DFT results

Within HSE06, Rb2LiVS4 (Fddd) is found to have a calculated band gap of 2.58 eV.

Within r2SCAN+rVV10, C14H10N6S4Zn (No. 18) is found to have a calculated band gap of 1.86 eV.